DFT results

- silicon, hydrogen interstitial defect, net spin 1 μB at charge 0 and 0 μB at charge -1, in a metastable form at charge 0: DD-r2SCAN (remark: one charge is never the lowest (negative U)) transition level above valence band (0/-1) 0.50 eV, transition level below conduction band (0/-1) 0.64 eV [lab value: Si (Fd-3m): defect level above the valence band 0.48 eV (for H, acceptor level (0/-), interstitial atomic hydrogen), defect level below the conduction band 0.65 eV (for H, acceptor level, H at bond-centre (0) to tetrahedral interstitial (-), proton-implanted)]
- slab model of the orthorhombic Pca21 ZrO2 (101) surface (free-standing, 8 cation layers), polar axis c, with 3 × (O added as a peroxide) on each face per 37 Å² cell: PBEsol on r2SCAN+rVV10 geometries (remark: not checked against measurements) energy of the crystal that it was cut from relative to the bulk monoclinic (P21/c) phase 52.3 meV per cation, vacuum level at the polarization's positive face minus that at its negative face -1.81 eV
- reaction [CH3][N]1[SiH]2[N]([CH3])[C]12[CH3]* → cyclo[C(CH3)(NCH3)N(CH3)SiH]* on Ir(111): rev-vdW-DF2 (remark: it probably has a faster way to split; further bonds break past the saddle) N-Si distance in the transition state (breaking bond) 2.21 Å, magnitude of the transition state's imaginary frequency (rigid slab) 129 cm-1, net Bader charge on the adsorbate in the transition state 0.69 e, zero-point correction to the forward barrier 0.02 eV
- beta-silicon nitride, indium dopant on a silicon site, charge -1, no free-carrier scattering, 1e20 defects/cm³, averaged over directions: r2SCAN + T-matrix and Boltzmann transport (remark: this method missed its lab check on dopants that give free carriers; the defect's scattering is probably a little low; may not be converged in the phonon mesh; this method makes the pure crystal's conductivity far too high) lattice thermal conductivity at 300 K (free paths limited by boundaries to 20 nm) 16.3 W/(m K), lattice thermal conductivity at 300 K (free paths limited by boundaries to 100 nm) 27.8 W/(m K), lattice thermal conductivity at 300 K (free paths limited by boundaries to 1000 nm) 40.4 W/(m K)
- alpha-alumina, tin dopant on an aluminum site, charge +1, no free-carrier scattering, 1e20 defects/cm³: PBEsol (partly with r2SCAN force constants) + T-matrix and Boltzmann transport (remark: the same calculation in r2SCAN missed its lab check on dopants that give free carriers; the defect's scattering is probably a little low) mean phonon-defect scattering rate (2 THz) 1.4 ns⁻¹, mean phonon-defect scattering rate (3 THz) 12 ns⁻¹, mean phonon-defect scattering rate (4 THz) 120 ns⁻¹, mean phonon-defect scattering rate (6 THz) 140 ns⁻¹, mean phonon-defect scattering rate (8 THz) 95 ns⁻¹, mean phonon-defect scattering rate (12 THz) 110 ns⁻¹
- the aqueous reaction H2O + SiF2(OH)(OSiH3) → SiH3(OH) + SiF2(OH)2, undissociated molecules at 1 mol/L in pure water, no explicit solvent: ωB97M-V/C-PCM//B3LYP-D4 (remark: checked against only a few measurements) Gibbs energy of reaction at 25 °C 1.9 kJ/mol
- amorphous In-Zn oxide (In:Zn = 5:1), O atom (bonded to 4 In at 2.09 to 2.40 Å) (the lower in coupling of 2 such), defect-free, quenched sample 2: LAK on r2SCAN geometries (remark: such values missed their lab check; a learned potential made the glass; the sign means little, as η is near 1) quadrupole coupling C_Q of ¹⁷O -2.51 MHz
- conversion of adsorbed MoO2(NH3) to adsorbed MoO(NH2)(OH) on Mo/N-terminated β-Mo2N(001): RPBE//rev-vdW-DF2 (remark: this method puts whole depositions too far uphill) reaction energy (each species adsorbed separately) 0.52 eV
- F-terminated α-cristobalite SiO2(101) (4.9 F/nm²), surface Si atom (bonded to F and 3 O; 1.4 Å below the surface's top heavy atom; one of 4 alike): r2SCAN ΔSCF on r2SCAN+rVV10 geometries (remark: its lab check passed, but had no case like this) core-level Si 2p3/2 binding energy (from the vacuum level, calibrated to one measured line) 110.02 eV, core-level Si 2p3/2 binding-energy shift (relative to the substrate's own line) 0.24 eV, initial-state part of the Si 2p3/2 shift (relative to the substrate's own line) -0.02 eV, final-state (screening) part of the Si 2p3/2 shift (relative to the substrate's own line) 0.26 eV
- Ru (space group P63/mmc), free-standing 1.51 nm diameter [2-1-10] nanowire, 36 atoms per repeat: DFT (r2SCAN) (remark: this method missed its lab check on elements' work functions; magnetic here, unlike the bulk, perhaps spuriously) work function 4.73 eV
- Zr-substituted wurtzite AlN (cation-site fraction 6.25%) with compensating cation vacancies (cation-site fraction 2.08%), (0001) film at +3% biaxial strain, one quasi-random Al44Zr3N48 cell: r2SCAN+rVV10 (remark: not checked against measurements) static permittivity perpendicular to c (at fixed strain) 8.89, static permittivity along c (at fixed strain) 12.55
- gaseous ZrCl3(NC4H8), name: trichloro(pyrrolidino)zirconium: binary-encounter-Bethe (BEB) theory on Hartree-Fock orbitals with an ωB97M-V threshold (remark: not checked against measurements; Hartree-Fock's electronic state may differ from DFT's) peak total electron-impact ionization cross section 23.9 Å², electron energy at the peak of the ionization cross section 76 eV